Computed values

Task: estimate the SevenNet-0 (machine-learned potential) result for trigonal InGeSbTe<sub>3</sub> (space group P3m1, no. 156).
Answer: arithmetic mean of the Voigt and Reuss shear moduli 16.16 GPa, VRH Young's modulus 41.36 GPa, elastic tensor component C<sub>11</sub> 54.76 GPa, elastic tensor component C<sub>12</sub> 16.18 GPa, elastic tensor component C<sub>13</sub> 24.54 GPa and elastic tensor component C<sub>33</sub> 41.99 GPa

Q: What does hybrid DFT (HSE06) give for orthorhombic AgLiAu<sub>6</sub> (space group Cmmm, no. 65)?
A: The average volume per atom is 17 Å³ per atom.

Q: What does MACE-MPA-0 (machine-learned potential) give for orthorhombic NbVC<sub>2</sub> (space group Pmm2, no. 25)?
A: The min. optical phonon freq. at Γ (imag. as negative) is 133.1 cm^-1.

Q: What does hybrid DFT (HSE06) give for cubic Cu<sub>2</sub>P (space group Fm-3m, no. 225)?
A: The density of electronic states g(E) within roughly 0.2 eV on either side of the Fermi level is 0.327 states/eV per atom and the Fermi velocity averaged over the Fermi surface is 9.272 10⁵ m/s.

Q: What does DFT (PBEsol) give for tetragonal Ga<sub>4</sub>NiCo<sub>3</sub>Ge<sub>4</sub> (space group I-42m, no. 121) (remark: not the ground state)?
A: The average volume per atom is 14 Å³ per atom.

Q: What does DFT (r2SCAN) give for tetragonal Ga<sub>2</sub>SrBaSi<sub>2</sub> (space group P4mm, no. 99)?
A: The average volume per atom is 26 Å³ per atom.

Task: estimate the hybrid DFT (HSE06) result for monoclinic lutetium digermanate (Lu<sub>2</sub>Ge<sub>2</sub>O<sub>7</sub>) (space group C2/m, no. 12).
Answer: ΔH<sub>f</sub> -2.7 eV per atom

Q: What does v2-sregTM give for tetragonal HgBeGeSe<sub>4</sub> (space group I-4, no. 82)?
A: The CBM effective mass is 0.14 m0.

Task: estimate the SCAN+rVV10 result for Mg4Zn3O7 (space group I4/mmm) (-4.5% biaxial strain in the (001) plane, other dimensions held).
Answer: computed E<sub>g</sub>^dir 4.034 eV

Task: estimate the hybrid DFT (HSE06) result for trigonal Si<sub>3</sub>C (space group P3m1, no. 156) (at 10 gigapascals).
Answer: computed energy band gap 0.0 eV

Task: estimate the DD-PBE0 result for aluminium antimonide (AlSb) (ε<sub>biax</sub> = -0.75% in the (110) plane).
Answer: computed energy band gap 1.6 eV
As measured, unstrained AlSb (F-43m) has a band gap of 1.65 eV (300 K).

Q: What does MACE-MPA-0 (machine-learned potential) give for tetragonal Ni<sub>4</sub>CuRh<sub>3</sub> (space group P4/mmm, no. 123)?
A: The elastic tensor component C<sub>44</sub> is 128.1 GPa, the isotropic Poisson ratio (VRH) is 0.303, the speed of sound (longitudinal, polycrystalline) is 5.638 km s⁻¹, the polycrystalline shear wave velocity is 2.998 km s⁻¹ and the Θ<sub>D</sub> (elastic) is 430.3 K.

Q: What does Stillinger-Weber (force field) give for trigonal Zn<sub>4</sub>SeTe<sub>3</sub> (space group P3m1, no. 156)?
A: The min. optical phonon freq. at Γ (imag. as negative) is 44.67 cm^-1.

Task: estimate the Stillinger-Weber (force field) result for monoclinic Zn<sub>2</sub>Cd<sub>3</sub>Se<sub>3</sub>STe (space group Cm, no. 8) (under uniaxial strain of +2% in the [010] direction).
Answer: strain energy 2.590 meV per atom and uniaxial stress (tension positive) 1.576 GPa

Q: What does rev-vdW-DF2 give for tetragonal In<sub>4</sub>CuRh<sub>3</sub> (space group P4/mmm, no. 123)?
A: The density of electronic states g(E) within roughly 0.2 eV on either side of the Fermi level is 0.418 states/eV per atom.

Q: What does MVS give for AgIrS2 (space group R3m)?
A: The harmonic average of the effective mass of holes over crystal directions is 1.360 m0.

Task: estimate the DFT (LDA) result for Nb4PdAg (space group Cmmm).
Answer: density of electronic states g(E) within roughly 0.2 eV on either side of the Fermi level 0.551 states/eV per atom

Q: What does r²SCAN+rVV10 give for orthorhombic AgCuNi<sub>2</sub>C<sub>8</sub>N<sub>8</sub> (space group Amm2, no. 38)?
A: The largest on-site spin moment is 0.714 μB.

Q: What does MACE-MPA-0 (machine-learned potential) give for Hf2Mo (space group Cmcm) (-1% uniaxial strain along [010])?
A: The average volume per atom is 20 Å³ per atom.

Task: estimate the PET-OMAD-S+D3(BJ) (machine-learned potential) result for CdGaAsS (space group R3m) (+2% biaxial strain in the (0001) plane).
Answer: strain energy 6.865 meV per atom and average in-plane normal stress (+ tensile, − compressive) 2.372 GPa

Q: What does r²SCAN+rVV10 give for rhombohedral BaLi<sub>4</sub>Sb<sub>2</sub> (space group R-3m, no. 166)?
A: The computed energy band gap is 0.8 eV.

Task: estimate the MACE-MPA-0 (machine-learned potential) result for TaMoCo2 (space group Cmmm).
Answer: bulk modulus B 232 GPa

Task: estimate the DFT (PBEsol) result for cubic BaRbP (space group F-43m, no. 216).
Answer: ΔH<sub>f</sub> -0.6 eV per atom

Q: What does DFT (PBEsol) give for rhombohedral ZnMgSe<sub>2</sub> (space group R3m, no. 160) (at 3 gigapascals) (remark: without LO-TO splitting)?
A: The maximum zone-center phonon frequency (no LO-TO splitting) is 318 cm^-1.